DFT results

Calculations on a vacancy of Zr in monoclinic ZrO2 in P21/c (net spin 0 μB at charge -2 and 1 μB at charge -3, in a metastable form at charge -2) with HISS (remark: one charge is never the lowest (negative U); a lower electronic state was found; one vibration describes it poorly; the host also self-traps holes; such barriers missed their lab check, and real ones can be far lower) yield a ΔEb for hole capture, q = -3 (classical, from potential energy curves along the configuration coordinate) of 0.19 eV. Calculations on a Zn_{Ru}-Vac_{Ru} pair in hcp Ru (in the most stable geometry along its diffusion pathway) with RPBE (remark: a rival form or path lies close; the same calculation in PBEsol missed its lab check) yield a P_min, lowest principal value of the elastic dipole tensor Pij (P > 0 for expansion) of -7.1 eV, a P2, elastic dipole tensor eigenvalue with P1 ≤ P2 ≤ P3 (positive for expansion) of -7.0 eV and a largest principal value of the elastic dipole tensor (positive for lattice expansion) of -3.5 eV. With CCSD(T)//ωB97X-D3(BJ), we obtain for the gas-phase dissociative ionization e⁻ + GeCl(OH)2 → Ge(OH)2 + Cl⁺ + 2 e⁻ (remark: not checked against measurements) a minimum energy thermochemically required for the reaction at 0 K of 14.68 eV. Calculations on CH3C(N)NCH(CH)CH2* on Al/Co-terminated CoAl(110) with rev-vdW-DF2 yield a nearest surface Co distance from adsorbate C of 1.96 Å, a nearest surface Al distance from adsorbate C of 2.05 Å, a nearest surface Al distance from adsorbate N of 1.89 Å, a nearest surface Co distance from adsorbate N of 1.89 Å, a longest intra-adsorbate C-C bond length of 1.60 Å and a maximum C–N bond distance in the adsorbate of 1.50 Å. With r²SCAN, we obtain for the W (bcc) Σ57[1-10](445) STGB a site-to-nucleus distance of the largest interstitial site of 2.22 Å. Calculations on an O atom (bonded to 2 In, 1 Ga and 1 Zn; 2.69 Å from the defect) at interstitial H (charge -1; as a hydroxyl; nearest metals Zn at 2.4 Å, In at 2.7 Å, Ga at 2.7 Å, Zn at 2.7 Å and In at 2.8 Å) in non-crystalline In–Ga–Zn oxide with [In]:[Ga]:[Zn] = 1:3:2 with LAK on r2SCAN geometries (remark: such values missed their lab check; a learned potential made the glass; metals trap two of the electrons, and in HSE06 such forms are almost never as stable as charge +1; includes a lasting rearrangement of the glass; the sign means little, as η is near 1) yield a NQCC C_Q for ¹⁷O of 2.90 MHz. With HSE06 at r2SCAN's lattice, we obtain for a Be_{Al}-Mg_{Al} pair in wurtzite AlN in #186 (C1-symmetric defect with net charge 0) a mean separation of the defect's beryllium atom from 3 neighbouring nitrogen atoms of 1.691 Å. Calculations on a surface Ru atom (bonded to 6 Al and 4 Ru, and to C and Co of the adsorbate; 0.2 Å above the adsorbate-free surface's top heavy atom; one of 2 alike) beside reacted dicobalt hexacarbonyl tert-butylacetylene (split into C10H9Co2O4 (on Al and Ru), 2 × CO (on Ru) and H (on Ru)) on clean RuAl(110) surface (1.00 nm⁻² coverage) with RPBE ΔSCF on r2SCAN+rVV10 geometries (remark: its lab check passed, but had no case like this; other products may be lower) yield a Ru 3d5/2 CLS relative to the substrate component of 0.70 eV. Calculations on a Zn atom (neighbours O at 1.93, 1.95, 1.98 and 2.16 Å; nearest metal Ga at 2.76 Å; 4.8 Å from the defect) at an O vacancy (charge +1; the missing O was bonded to 2 Ga and 2 Zn; nearest metals Ga at 1.8 Å, Zn at 2.2 Å, Zn at 2.4 Å, Ga at 3.0 Å and Zn at 3.1 Å) in non-crystalline In–Ga–Zn oxide with [In]:[Ga]:[Zn] = 1:3:6 with r²SCAN (remark: a learned potential made the glass; it may ionize in a larger cell; this form is never the stable one in HSE06) yield a local s spin magnetization inside the PAW sphere of 0.008 electrons, a p-projected spin density integrated over the atomic PAW sphere of 0.005 electrons and a local d spin magnetization in the PAW sphere of 0.003 electrons. Calculations on gaseous Mo(iBu)F5 with PBE0-D3(BJ) yield a molecular dipole of 3.97 D, a highest occupied molecular orbital (HOMO) energy of -8.68 eV, a calculated ε_LUMO − ε_HOMO of 4.28 eV, a ZPE of 354.5 kJ/mol, a standard absolute molar entropy, 298 K of 457 J/(mol K) and a harmonic wavenumber of the strongest infrared band of 701 cm⁻¹. Calculations on Ga- and Nb-codoped o-ZrO2 (Pca2₁), Ga at 6.25% and Nb at 6.25% of the cation sublattice (no applied stress, one quasirandom Zr28Ga2Nb2O64 supercell, single-domain homogeneous reversal, Pbcm-mediated, O crossing from one side of the cation planes to the other) with HSE06 on r2SCAN+rVV10 geometries yield a calculated bandgap (at the transition state) of 4.8 eV. With r2SCAN+rVV10 on rescaled rev-vdW-DF2 geometries, we obtain for As in place of one Si atom 0.6 Å below the Si-terminated hexagonal MoSi2(10-11) surface (remark: the same calculation in rev-vdW-DF2 missed its lab check on pure metals) a formation energy of substitutional As at the Si site relative to AsH3(g) − 3/2 H2(g) and Si(s) of -1.07 eV and a ΔE_seg (this site minus the equivalent site at 4.5 Å depth) of -1.36 eV. With B2GP-PLYP-D3(BJ)//ωB97X-D3(BJ), we obtain for the gas-phase dissociative ionization e⁻ + Cu(OH)(dmap) → Cu(dmap)⁺ + OH + 2 e⁻ (dmap: 1-dimethylamino-2-propoxo) (remark: not checked against measurements) a minimum energy thermochemically required for the reaction at 0 K of 10.36 eV. Calculations on one N atom replacing one O atom in amorphous In-Ga oxide (In:Ga atomic ratio 1:5) (O site originally coordinated by two Ga at 1.87 and 1.89 Å and one In at 2.13 Å) with DD-PBE0 (remark: a learned potential made the glass; not checked against measurements, and a related check on crystals missed; one site in one model) yield an energy change on filling the oxygen vacancy from ½N2 (charge 0 before and -1 after, Fermi level at the conduction band edge, negative if favourable) of -1.34 eV. Calculations on polar orthorhombic ZrO2 (space group 29) with cation-site Mg at 3.12% and compensating O vacancies on 1.56% of the O sublattice (biaxially strained (-3%) (111) film, one Zr31MgO63 special quasi-random supercell, monodomain state, direction 1 the long axis and direction 3 the polar axis, with P measured from fluorite) with r2SCAN+rVV10 yield a piezoelectric tensor component e33 at fixed internal coordinates of 0.62 C/m2, an internal-strain contribution to the piezoelectric constant e33 of -3.26 C/m2 and an elastic stiffness coefficient C33, clamped-ion contribution of 447 GPa. With ωB97M-V/SMD//B3LYP-D4, we obtain for aqueous Si–N cleavage in a silicon nitride cluster model (ring Si(OH)2NH(SiH2NH)3, site Si(OH)2-NH, etchant H3PO4) (explicit solvation by 3 further H2O, 1 mol dm⁻³ etchant, by an associative mechanism) (remark: this method missed its lab check) an electronic energy of the reactant complex relative to the isolated reactants of -56.9 kJ/mol, an electronic energy of the Si–O bond-forming first transition state with respect to the separated reactants of -36.8 kJ/mol, a relative electronic energy of the adduct intermediate (separated reactants set to zero) of -81.3 kJ/mol, an electronic energy change from the isolated reactants to transition state 2 (Si-N bond dissociation) of -56.4 kJ/mol and an electronic energy of the post-reactive complex measured from the reactants at infinite separation of -120.8 kJ/mol.